DFT results

interstitial C near the interface of Al2O3 on 4H-SiC(0001), 0.5 Å into the amorphous Al2O3 from interface 2, the C face, (000-1), of 4H-SiC against Al2O3, bonded to 1 C + 3 Si at charge +2, bonded to 2 Al + 1 C + 1 Si at charge -4 by HSE06 (remark: one site in one model; the glass itself may hold the carrier; includes a wider rearrangement of the stack; involves a charge that breaks a bond of the interface's own; not converged with the cell's size; this method missed its lab check) → vertical level above valence band of 4H-SiC (charge -2 to -3) 3.64 eV, relaxation energy after the vertical transition (charge -2 to -3) 0.77 eV, vertical level above valence band of 4H-SiC (charge -3 to -2) 2.06 eV, relaxation energy after the vertical transition (charge -3 to -2) 0.81 eV, mass-weighted displacement ΔQ between the charge states (-2/-3) 1.5 amu^½ Å
N_Si + H near the Si2N2O/Si(001) interface, depth in Si = 3.9 Å, relative to interface 1 by r²SCAN (remark: one site in one model; includes a wider rearrangement of the stack; an unsure charge correction; the same calculation in HSE06 missed its lab check) → transition level above valence band of Si (+1/0) 0.74 eV
baddeleyite-type HfO2, (Ca(Hf) + S(O)) complex, charge -1, spin 1/2, on the O site with 3 Hf at a mean 2.08 Å, about C1 symmetry, nucleus: O with 3 Hf at 2.09 to 2.20 Å and 1 Ca at 2.35 Å, 2.94 Å from the atom with the most spin by HSE06 (remark: this charge is never the stable one) → net p spin on the atom (in its PAW sphere) 0.027 electrons
AlN (aluminum nitride) [P63mc, hexagonal], O_i at the mixed-type threading dislocation (b = a+c), 1/3⟨11-23⟩ dislocation on (1-100), line parallel to [0001], energetically preferred core among those found, defect–defect distance along the line 10.0 Å by HSE06 on r2SCAN geometries (remark: the same calculation in r2SCAN missed its lab check in Si; may not be converged with the cell's size) → binding energy to the dislocation (positive if they attract, charge 0) 5.09 eV, binding energy to the dislocation (positive if they attract, charge -2) 5.57 eV
Pd_Ru in a-Ru70Ta30, averaged over sites by r²SCAN (remark: a learned potential made the glass) → Bader charge of Pd -0.64 e, Bader volume of Pd 15.7 Å³, magnetic moment of Pd 0 μB, distance from Pd to its nearest atom 2.55 Å
BiSbTe3 [P2/m], Ru on Sb's site, an ordered alloy, in the growth that favours it most, with chemical potentials relative to the elements of -0.92 eV for Ru and -0.09 eV for Sb by r2SCAN+rVV10 with HSE06 band edges (remark: an unsure finite-size correction; the defect may not keep this charge in a larger cell; not checked against measurements) → formation energy with Fermi level at valence band top (charge +3) 2.47 eV, formation energy with Fermi level at valence band top (charge +2) 2.21 eV, formation energy with Fermi level at valence band top (charge +1) 1.92 eV
hydroxylated (001) surface of monoclinic ZrO2 with 7.5 bridging OH groups per nm², band of the O-H stretch of OH bonded to two Zr (one mode per cell) at the reacting site after the step O-H* + HfCl4 → O-HfCl3* + HCl, simulation cell of 1.1 nm² by GGA-PBEsol (remark: not checked against measurements; the product may have lower forms; rough, from few k-points) → infrared intensity (per cell, summed over both in-plane directions) 77 km/mol
MgZnO2 (magnesium zinc oxide) [Pmc21, orthorhombic], point defect C(Mg), chemically ordered alloy, elemental reservoirs (Δμ_i = 0 for all species) by rev-vdW-DF2 with HSE06 band edges (remark: not checked against measurements) → formation energy with Fermi level in mid gap 4.70 eV, most stable charge with Fermi level in mid gap 2 e
NH2/OH/NH-terminated a-Si2N2O (1.7, 3.4 and 3.4 groups/nm², respectively), etch step (*N)(*O)2Si(OH) + H2O(g) → (*O)2Si(OH)2 + *NH (H2O breaking the Si-N back bond, with a neighbouring group of the surface as the proton's relay), reacting Si initially has nearest neighbors O at 1.62, 1.63 and 1.63 Å and N at 1.71 Å and loses its bond to the one at 1.71 Å, 1.18 nm² cell by r2SCAN+rVV10 (remark: its edge-sharing tetrahedra may be unusually reactive; one patch of a glass that a learned potential made; one site of one small amorphous model; the surface is metastable, as it has a lower form) → change in the cell's outward dipole (with the products adsorbed, from the surface before the step) -0.06 e Å
HfZrO4 (hafnium zirconium oxide) [Pc, monoclinic], point defect Co(Hf), polar orthorhombic phase, Hf and Zr in alternate (001) planes, charge -1, spin 2, about C1 symmetry, nucleus: O with 2 Zr at 2.00 to 2.13 Å and 1 Co at 2.01 Å, 2.01 Å from the atom with the most spin by HSE06 → net p spin on the atom (in its PAW sphere) 0.099 electrons
V_O with NH added near the interface between amorphous Al2O3 and β-Ga2O3(-201), at a depth of 1.1 Å in amorphous Al2O3 from interface 1 by HSE06 (remark: one site in one model; a metastable level; the passivant doesn't stay bonded at the defect; its depth differs with its charge; this method missed its lab check) → transition level above valence band of β-Ga2O3 (+2/+1) 1.32 eV
polar orthorhombic (Pca21) ZrO2 with La on 3.12% of the cation sites and H on 1.56% of the anion sites, stress-free, one quasi-random Zr31LaO63H cell, lowest unconstrained path found for polarization reversal in 32 formula units by r2SCAN+rVV10 → volume per cation site (at the transition state) 34.30 Å³, theoretical band gap (at the transition state) 4.53 eV